Computed values

crystal & space group & system & theory & result \\
\hline
4H-SiC & P63mc & vacancy of C next to interstitial H, 4H polytype, charge 0, Cs symmetry & RPBE at r2SCAN's lattice & length of the shortest H–Si bond at the defect center in a supercell of 96 lattice sites with single-k-point sampling 1.610 angstrom \\
diamond cubic Si & Fd-3m & Al on Si's site next to interstitial H, charge 0, Cs symmetry & HSE06 at r2SCAN's lattice & H–Si bond length at the defect (64-site supercell, single k-point) 1.523 angstrom; Al–H bond length at the defect (64-site supercell, single k-point) 1.699 angstrom \\
β-silicon nitride & P63/m, no. 176 & Si-on-N antisite adjacent to an interstitial H atom, defect charge 0, near-Cs geometry, strictly C1 & PBEsol at r2SCAN's lattice & H–Si bond length at the defect 1.497 angstrom \\
alpha-gallium(III) nitride & - & Si-for-Ga substitution adjacent to an interstitial H atom, charge state 0, Cs symmetry & PBEsol at r2SCAN's lattice & H–Si bond length at the defect 1.610 angstrom \\
sinoite (disilicon dinitride oxide) & - & vacancy on the O sublattice adjacent to an interstitial H atom, defect charge -1, C1 point symmetry & HSE06 at r2SCAN's lattice & H–Si bond length at the defect 1.547 angstrom \\